Within r2SCAN meta-GGA, CaSnP2 in I-42d, #122 is found to have a mass per unit volume of 3.40 g cm⁻³, an E_compound − E_competing phases of 124 meV atom⁻¹ and a crystal binding energy relative to isolated atoms of 3.63 eV atom⁻¹.